Simulation summary

crystal; system; method; remark; result
self-trapped holes (a peroxide at charge +2) in amorphous In-Ga-Zn oxide (In:Ga:Zn = 2:3:1); E_F = E_c, referenced to the perfect (defect-free) film; HISS; "a learned potential made the glass; not checked against measurements, and a related check on crystals missed"; standard deviation over sites at the top of the valence band of the formation energy (charge +2) 0.53 eV
self-trapped holes (a peroxide at charge +2) in amorphous In-Ga-Zn oxide (In:Ga:Zn = 1:1:2); E_F = E_c, referenced to the perfect (defect-free) film; HSE06 (relaxed in HSE06); "a learned potential made the glass; not checked against measurements, and a related check on crystals missed"; standard deviation over sites at the top of the valence band of the formation energy (charge +1) 0.15 eV